Simulation summary

Task: estimate the PBEsol (partly with r²SCAN force constants) + T-matrix and Boltzmann transport result for Hf on Al's site in α-Al2O3 [R-3c] (neutral, 1 unpaired electron, averaged over directions) (remark: the same calculation in r2SCAN missed its lab check; leaves out scattering by the defect's spin or reorientation; may not be converged in the phonon mesh; the force constants are rough; sensitive to a small gap between the defect's levels).
Answer: phonon thermal conductivity at 300 K and a defect density of 1 × 10¹⁷ cm⁻³ 36.4 W/(m·K), κ_ph (T = 300 K, n_def = 1 × 10¹⁸ cm⁻³) 36.0 W/(m·K), k_L (300 K, defect conc. 1e19 cm⁻³) 33.6 W/(m·K), phonon thermal conductivity at 300 K and a defect density of 1 × 10²⁰ cm⁻³ 25.1 W/(m·K) and phonon heat conductivity for 1 × 10²¹ defects per cubic centimeter at 300 K 10.9 W/(m·K)

Task: estimate the PBEsol (partly with r²SCAN force constants) + T-matrix and Boltzmann transport result for substitutional gallium on the indium site in c-In2O3 (S6-symmetric In site, charge +2, no free-carrier scattering, 1e20 defects/cm³) (remark: the same calculation in r2SCAN missed its lab check on dopants that give free carriers; rough, as an atom is too loosely held to be harmonic).
Answer: κ_lat at 300 K with the defects modeled as pure mass disorder 12.6 W/(m·K)

Task: estimate the HSE06 (partly with r²SCAN force constants) + T-matrix and Boltzmann transport result for substitutional silicon on the hafnium site in monoclinic HfO2 (neutral, Si relaxed off the site, averaged over directions) (remark: the same calculation in r2SCAN missed its lab check; the host's anharmonic force constants fit less well than usual).
Answer: phonon thermal conductivity at 300 K and a defect density of 1 × 10¹⁷ cm⁻³ 13.0 W/(m·K), κ_ph (T = 300 K, n_def = 1 × 10¹⁸ cm⁻³) 13.0 W/(m·K), k_L (300 K, defect conc. 1e19 cm⁻³) 12.5 W/(m·K), phonon thermal conductivity at 300 K and a defect density of 1 × 10²⁰ cm⁻³ 9.63 W/(m·K) and phonon heat conductivity for 1 × 10²¹ defects per cubic centimeter at 300 K 4.67 W/(m·K)

Q: What does PBEsol (partly with r²SCAN force constants) + T-matrix and Boltzmann transport give for substitutional silicon on the aluminum site in w-AlN (charge +1, no free-carrier scattering, averaged over directions) (remark: the same calculation in r2SCAN missed its lab check on dopants that give free carriers; the defect's scattering is probably a little low)?
A: The phonon thermal conductivity at 300 K and a defect density of 1 × 10¹⁷ cm⁻³ is 313 W/(m·K), the κ_ph (T = 300 K, n_def = 1 × 10¹⁸ cm⁻³) is 312 W/(m·K), the k_L (300 K, defect conc. 1e19 cm⁻³) is 308 W/(m·K), the phonon thermal conductivity at 300 K and a defect density of 1 × 10²⁰ cm⁻³ is 277 W/(m·K) and the phonon heat conductivity for 1 × 10²¹ defects per cubic centimeter at 300 K is 173 W/(m·K).

Task: estimate the PBEsol (partly with r²SCAN force constants) + T-matrix and Boltzmann transport result for substitutional beryllium on the carbon site in 3C-SiC (neutral, 2 unpaired electrons, 1e20 defects/cm³) (remark: the same calculation in r2SCAN missed its lab check; leaves out scattering by the defect's spin or reorientation; may not be converged in the phonon mesh; from a small supercell, whose images affect the defect strongly).
Answer: phonon thermal conductivity at 300 K with mean free paths limited to 20 nm by boundary scattering 26.0 W/(m·K), phonon thermal conductivity at 300 K with mean free paths limited to 100 nm by boundary scattering 49.1 W/(m·K) and phonon thermal conductivity at 300 K with mean free paths limited to 1000 nm by boundary scattering 70.6 W/(m·K)

Q: What does HSE06 (partly with r²SCAN force constants) + T-matrix and Boltzmann transport give for molybdenum at an interstitial site in Si-I (neutral) (remark: the same calculation in r2SCAN missed its lab check; rough, as it's largely extrapolated to long waves; from a small supercell, whose images affect the defect strongly)?
A: The phonon heat conductivity for 1 × 10²¹ defects per cubic centimeter at 300 K is 24.5 W/(m·K).

Task: estimate the PBEsol (partly with r²SCAN force constants) + T-matrix and Boltzmann transport result for substitutional germanium on the antimony site in B3 AlSb (charge -1, no free-carrier scattering, 1e20 defects/cm³) (remark: the same calculation in r2SCAN missed its lab check on dopants that give free carriers; the defect's scattering is probably a little low).
Answer: LTC at 300 K with the defect modelled solely by changes in interatomic force constants 38.3 W/(m·K)

Task: estimate the HSE06 (partly with r²SCAN force constants) + T-matrix and Boltzmann transport result for arsenic at an interstitial site in C [Fd-3m] (charge +2, 1 unpaired electron, no free-carrier scattering, 1e20 defects/cm³) (remark: the same calculation in r2SCAN missed its lab check on dopants that give free carriers; leaves out scattering by the defect's spin or reorientation; from a small supercell, whose images affect the defect strongly).
Answer: phonon thermal conductivity at 300 K with mean free paths limited to 20 nm by boundary scattering 56.3 W/(m·K), phonon thermal conductivity at 300 K with mean free paths limited to 100 nm by boundary scattering 128 W/(m·K) and phonon thermal conductivity at 300 K with mean free paths limited to 1000 nm by boundary scattering 208 W/(m·K)